First-principles data

| crystal | symmetry | case | functional | net moment [μB/atom] |
|---|---|---|---|---|
| Fe2Ta4S5Se5 | Cm | spins alternating (001) planes | PBE+D3(BJ) | 0.00 |